Simulation summary

Calculations on Hf3Ir [I-42m] with DFT (PBEsol) yield a transport spin polarization (negative if minority spins dominate) of 0.0 %. With r2SCAN meta-GGA, we obtain for LaPd2P2 [I4/mmm, no. 139] a transport spin polarization (negative if minority spins dominate) of 0.0 %. With DFT (PBE), we obtain for ReAgAl [P4/nmm, no. 129] a transport spin polarization (negative if minority spins dominate) of 0.0 % and a plasma frequency anisotropy (ω_p,max − ω_p,min) of 2.38 eV. With r2SCAN meta-GGA, we obtain for SrAg2Sb2 [I4/mmm, no. 139] a transport spin polarization (negative if minority spins dominate) of 0.0 %, a lowest intraband plasma frequency over all polarization directions of 1.39 eV, a highest Drude plasma frequency along any direction of 4.40 eV, a resistivity scaling figure of merit ρ_0 × λ of 32.2 10⁻¹⁶ Ω m², a minimum ρλ over the transport axes of 22.8 10⁻¹⁶ Ω m² and a resistivity scaling figure of merit ρ_0 × λ (worst axis) of 181.4 10⁻¹⁶ Ω m². With r2SCAN+rVV10, we obtain for YAg2 [I4/mmm, no. 139] a transport spin polarization (negative if minority spins dominate) of 0.0 %, an rms electron velocity at the Fermi level of 6.72 10⁵ m/s, a lowest intraband plasma frequency over all polarization directions of 4.33 eV, a resistivity scaling figure of merit ρ_0 × λ of 16.4 10⁻¹⁶ Ω m², a minimum ρλ over the transport axes of 15.8 10⁻¹⁶ Ω m² and a resistivity scaling figure of merit ρ_0 × λ (worst axis) of 17.7 10⁻¹⁶ Ω m². Calculations on platinum dibismuthide [P31m, no. 157] with r2SCAN+rVV10 yield a transport spin polarization (negative if minority spins dominate) of 0.0 %, an rms electron velocity at the Fermi level of 5.97 10⁵ m/s, a lowest intraband plasma frequency over all polarization directions of 2.88 eV, a resistivity scaling figure of merit ρ_0 × λ of 29.9 10⁻¹⁶ Ω m², a minimum ρλ over the transport axes of 23.7 10⁻¹⁶ Ω m² and a resistivity scaling figure of merit ρ_0 × λ (worst axis) of 34.3 10⁻¹⁶ Ω m². Calculations on LiPdAl2 [Fm-3m] with r2SCAN meta-GGA yield a transport spin polarization (negative if minority spins dominate) of 0.0 %, a lowest intraband plasma frequency over all polarization directions of 7.30 eV, a highest Drude plasma frequency along any direction of 7.30 eV, a resistivity scaling figure of merit ρ_0 × λ of 10.8 10⁻¹⁶ Ω m², a minimum ρλ over the transport axes of 10.8 10⁻¹⁶ Ω m² and a resistivity scaling figure of merit ρ_0 × λ (worst axis) of 10.8 10⁻¹⁶ Ω m². Calculations on KBaAu4 [P6/mmm, no. 191] with r2SCAN+rVV10 yield a transport spin polarization (negative if minority spins dominate) of 0.0 %, an rms electron velocity at the Fermi level of 9.27 10⁵ m/s, a lowest intraband plasma frequency over all polarization directions of 2.81 eV, a resistivity scaling figure of merit ρ_0 × λ of 26.6 10⁻¹⁶ Ω m², a minimum ρλ over the transport axes of 21.2 10⁻¹⁶ Ω m² and a resistivity scaling figure of merit ρ_0 × λ (worst axis) of 54.7 10⁻¹⁶ Ω m². Calculations on NaTaNbSe4 [P3m1, no. 156] with r2SCAN meta-GGA yield a transport spin polarization (negative if minority spins dominate) of 0.0 %, a lowest intraband plasma frequency over all polarization directions of 1.17 eV, a highest Drude plasma frequency along any direction of 2.72 eV, a resistivity scaling figure of merit ρ_0 × λ of 28.4 10⁻¹⁶ Ω m², a minimum ρλ over the transport axes of 21.4 10⁻¹⁶ Ω m² and a resistivity scaling figure of merit ρ_0 × λ (worst axis) of 83.9 10⁻¹⁶ Ω m². With r2SCAN+rVV10, we obtain for LuMgPb [I4/mmm] a transport spin polarization (negative if minority spins dominate) of 0.0 %, an rms electron velocity at the Fermi level of 5.80 10⁵ m/s, a lowest intraband plasma frequency over all polarization directions of 2.28 eV, a resistivity scaling figure of merit ρ_0 × λ of 30.3 10⁻¹⁶ Ω m², a minimum ρλ over the transport axes of 24.9 10⁻¹⁶ Ω m² and a resistivity scaling figure of merit ρ_0 × λ (worst axis) of 53.1 10⁻¹⁶ Ω m². With DFT (PBE), we obtain for ScPtSi [Pnma] a transport spin polarization (negative if minority spins dominate) of 0.0 %. With r2SCAN+rVV10, we obtain for Li5Ir2PdPt2 [P-6m2] a transport spin polarization (negative if minority spins dominate) of 0.0 %, an rms electron velocity at the Fermi level of 7.28 10⁵ m/s, a lowest intraband plasma frequency over all polarization directions of 0.47 eV, a resistivity scaling figure of merit ρ_0 × λ of 9.6 10⁻¹⁶ Ω m², a minimum ρλ over the transport axes of 6.4 10⁻¹⁶ Ω m² and a resistivity scaling figure of merit ρ_0 × λ (worst axis) of 624.2 10⁻¹⁶ Ω m². With r2SCAN meta-GGA, we obtain for Y5AlGe2 [Cmcm] a transport spin polarization (negative if minority spins dominate) of 0.0 %, a lowest intraband plasma frequency over all polarization directions of 0.85 eV, a highest Drude plasma frequency along any direction of 1.05 eV, a resistivity scaling figure of merit ρ_0 × λ of 76.7 10⁻¹⁶ Ω m², a minimum ρλ over the transport axes of 68.5 10⁻¹⁶ Ω m² and a resistivity scaling figure of merit ρ_0 × λ (worst axis) of 89.6 10⁻¹⁶ Ω m². Calculations on Pd3TlPbS2 [R-3m] with r2SCAN meta-GGA yield a transport spin polarization (negative if minority spins dominate) of 0.0 %, a lowest intraband plasma frequency over all polarization directions of 2.60 eV, a highest Drude plasma frequency along any direction of 2.66 eV, a resistivity scaling figure of merit ρ_0 × λ of 23.5 10⁻¹⁶ Ω m², a minimum ρλ over the transport axes of 22.4 10⁻¹⁶ Ω m² and a resistivity scaling figure of merit ρ_0 × λ (worst axis) of 26.1 10⁻¹⁶ Ω m². Calculations on BaPaP2 [R-3m] with DFT (PBEsol) yield a transport spin polarization (negative if minority spins dominate) of 0.0 %. With r2SCAN meta-GGA, we obtain for Cu3Zr5Te12 [P-3m1, no. 164] a transport spin polarization (negative if minority spins dominate) of 0.0 %, a lowest intraband plasma frequency over all polarization directions of 0.08 eV, a highest Drude plasma frequency along any direction of 2.01 eV, a resistivity scaling figure of merit ρ_0 × λ of 74.6 10⁻¹⁶ Ω m², a minimum ρλ over the transport axes of 49.8 10⁻¹⁶ Ω m² and an rms electron velocity at the Fermi level of 3.56 10⁵ m/s. With r2SCAN+rVV10, we obtain for ZrAl4C4 [P-3m1, no. 164] a transport spin polarization (negative if minority spins dominate) of 0.0 %, an rms electron velocity at the Fermi level of 1.86 10⁵ m/s, a lowest intraband plasma frequency over all polarization directions of 0.42 eV, a resistivity scaling figure of merit ρ_0 × λ of 180.6 10⁻¹⁶ Ω m², a minimum ρλ over the transport axes of 141.2 10⁻¹⁶ Ω m² and a resistivity scaling figure of merit ρ_0 × λ (worst axis) of 408.7 10⁻¹⁶ Ω m². With r2SCAN meta-GGA, we obtain for LuRuB2 [Pnma, no. 62] a transport spin polarization (negative if minority spins dominate) of 0.0 %, a lowest intraband plasma frequency over all polarization directions of 1.98 eV, a highest Drude plasma frequency along any direction of 2.20 eV, a resistivity scaling figure of merit ρ_0 × λ of 22.4 10⁻¹⁶ Ω m², a minimum ρλ over the transport axes of 20.5 10⁻¹⁶ Ω m² and a resistivity scaling figure of merit ρ_0 × λ (worst axis) of 24.7 10⁻¹⁶ Ω m². Calculations on HfNiSb [Pnma, no. 62] with r2SCAN meta-GGA yield a transport spin polarization (negative if minority spins dominate) of 0.0 %, a lowest intraband plasma frequency over all polarization directions of 2.49 eV, a highest Drude plasma frequency along any direction of 3.55 eV, a resistivity scaling figure of merit ρ_0 × λ of 20.4 10⁻¹⁶ Ω m², a minimum ρλ over the transport axes of 15.0 10⁻¹⁶ Ω m² and a resistivity scaling figure of merit ρ_0 × λ (worst axis) of 28.0 10⁻¹⁶ Ω m². With r2SCAN+rVV10, we obtain for Rh3PbB2 [P6/mmm] a transport spin polarization (negative if minority spins dominate) of 0.0 %, an rms electron velocity at the Fermi level of 3.94 10⁵ m/s, a lowest intraband plasma frequency over all polarization directions of 2.68 eV, a resistivity scaling figure of merit ρ_0 × λ of 16.2 10⁻¹⁶ Ω m², a minimum ρλ over the transport axes of 8.6 10⁻¹⁶ Ω m² and a resistivity scaling figure of merit ρ_0 × λ (worst axis) of 28.5 10⁻¹⁶ Ω m². With r2SCAN meta-GGA, we obtain for Y5Si3 [P63/mcm, no. 193] a transport spin polarization (negative if minority spins dominate) of 0.0 %, a lowest intraband plasma frequency over all polarization directions of 1.66 eV, a highest Drude plasma frequency along any direction of 1.74 eV, a resistivity scaling figure of merit ρ_0 × λ of 42.5 10⁻¹⁶ Ω m², a minimum ρλ over the transport axes of 34.4 10⁻¹⁶ Ω m² and a resistivity scaling figure of merit ρ_0 × λ (worst axis) of 48.3 10⁻¹⁶ Ω m². With r2SCAN meta-GGA, we obtain for Sc2Zr5Cd9 [P4/mmm, no. 123] a transport spin polarization (negative if minority spins dominate) of 0.0 %, a lowest intraband plasma frequency over all polarization directions of 1.86 eV, a highest Drude plasma frequency along any direction of 2.41 eV, a resistivity scaling figure of merit ρ_0 × λ of 28.6 10⁻¹⁶ Ω m², a minimum ρλ over the transport axes of 25.2 10⁻¹⁶ Ω m² and a resistivity scaling figure of merit ρ_0 × λ (worst axis) of 38.9 10⁻¹⁶ Ω m². Calculations on Pa3Ni6Ga5 [Immm, no. 71] with r2SCAN meta-GGA yield a transport spin polarization (negative if minority spins dominate) of 0.0 %, a lowest intraband plasma frequency over all polarization directions of 2.30 eV, a highest Drude plasma frequency along any direction of 3.42 eV, a resistivity scaling figure of merit ρ_0 × λ of 17.9 10⁻¹⁶ Ω m², a minimum ρλ over the transport axes of 14.5 10⁻¹⁶ Ω m² and a resistivity scaling figure of merit ρ_0 × λ (worst axis) of 26.2 10⁻¹⁶ Ω m². With DFT (PBE), we obtain for Ba4Pt5Si3 [R3, no. 146] a transport spin polarization (negative if minority spins dominate) of 0.0 %.